Computed values

CaP2O6 (Cc) | r²SCAN | r2SCAN Eg w/o SOC: 6.52 eV
C₁₀H₂₈Cl₄P₄Si (P1̄) | r2SCAN+rVV10 | m*_DOS (electrons): 2.6 m₀ | effective density of states for electrons at T = 300 K: 1.1e+20 per cm³ | energy difference between the first and second conduction bands: 1.11 eV | valence-band hole effective mass: 17 m₀ | hole DOS mass mdh: 12 m₀ | valence-band effective DOS at 300 K: 1e+21 per cm³